First-principles data

Calculations on magnesium and molybdenum co-doped zinc blende GaN, 25 at.% Mg and 8.33 at.% Mo on the cation sublattice (relaxed lattice parameters and positions (zero stress), one Ga32Mg12Mo4N48 SQS, no configurational averaging) with HSE06 on r2SCAN+rVV10 geometries (remark: not checked against measurements) yield an energy relative to the wurtzite phase of -13.1 meV per formula unit.